At the DFT-PBEsol level, tetragonal CuAuLi₈ [I4₁/a] shows a density of states within about 0.4 eV of the Fermi energy of 0.369 states/eV per atom.

According to DFT-r2SCAN, tetragonal Co₂As [I4/mmm] (remark: doubtful) has a density of states within about 0.4 eV of the Fermi energy of 0.656 states/eV per atom.

At the HSE06+D3(BJ) level, trigonal NbW₃SSe₇ [P3m1] (P = 1.5 GPa) shows a density of states within about 0.4 eV of the Fermi energy of 0.173 states/eV per atom.

According to DFT-r2SCAN, orthorhombic Mg₄Pd₃Cu [Pmmm] has a density of states within about 0.4 eV of the Fermi energy of 0.338 states/eV per atom and a ΔE relative to the I4/mmm configuration of -0.812 meV atom⁻¹.

According to optPBE-vdW, rhombohedral Zn₂SbTi₃O₈ [R-3m] (with the lattice vectors of Zn₂SbNi₃O₈) has a density of states within about 0.4 eV of the Fermi energy of 0.464 states/eV per atom.

According to DFT-r2SCAN, filled skutterudite LaOs₄As₁₂ (-1.6% [111] uniaxial strain) has a density of states within about 0.4 eV of the Fermi energy of 0.565 states/eV per atom, an E_strained − E_unstrained of 3.094 meV atom⁻¹ and an axial stress under uniaxial loading (tensile positive) of -3.391 GPa.

At the DFT-r2SCAN level, Ca3Mo2O7 [I4/mmm] shows a density of states within about 0.4 eV of the Fermi energy of 0.388 states/eV per atom.

According to DFT-PBEsol, La3Pt3Bi4 [I-43d] (-1% biaxial strain in the (001) plane) has a density of states within about 0.4 eV of the Fermi energy of 0.778 states/eV per atom, an E_strained − E_unstrained of 1.781 meV atom⁻¹ and an average of the two in-plane principal stresses (tension taken as positive) of -1.123 GPa.

According to DFT-r2SCAN, VAu2 [Cmcm] (-1.5% biaxial strain in the (001) plane, other dimensions held) (remark: doubtful: the cells may differ in a second way, such as a distortion that only some of them made, so their differences needn't come from the stated change) has a density of states within about 0.4 eV of the Fermi energy of 0.596 states/eV per atom.

According to TASK, tetragonal Sn₃CGe₂ [P-4m2] has a density of states within about 0.4 eV of the Fermi energy of 0.089 states/eV per atom.

According to rVV10, C6H2Cl2Te4 [P21/c] (remark: doubtful) has a density of states within about 0.4 eV of the Fermi energy of 0.110 states/eV per atom.

According to DFT (LDA), Sr2Au10AlGa [P-4m2] (-3% uniaxial strain along [001]) has a density of states within about 0.4 eV of the Fermi energy of 0.334 states/eV per atom.

At the DFT-HSE06 level, tetragonal Sr₃Fe₂O₄Br₂ [I4/mmm] (with the lattice vectors of Sr₃Fe₂O₄Cl₂) (remark: doubtful: the run may have ended in a false, metastable or unconverged electronic or spin state) shows a density of states within about 0.4 eV of the Fermi energy of 0.077 states/eV per atom and a spin polarization around the Fermi energy of -99.99 %.

According to DFT-PBEsol, tetragonal Pd₁₀InHgSe₂ [I4/mmm] (+2% (001) biaxial strain, out-of-plane dimension fixed) has a density of states within about 0.4 eV of the Fermi energy of 0.392 states/eV per atom, an E_strained − E_unstrained of 12.79 meV atom⁻¹ and an average of the two in-plane principal stresses (tension taken as positive) of 6.115 GPa.

According to r2SCAN+rVV10, monoclinic TiNiAl₆ [C2] (-1.6% [100] uniaxial strain) has a density of states within about 0.4 eV of the Fermi energy of 0.375 states/eV per atom, an E_strained − E_unstrained of 2.047 meV atom⁻¹ and an axial stress under uniaxial loading (tensile positive) of -2.893 GPa.

At the MS-B86bl level, trigonal Hf₃Zr₆Ti₃Fe₂Se₄ [P31m] (P = 1.5 GPa) shows a density of states within about 0.4 eV of the Fermi energy of 0.756 states/eV per atom.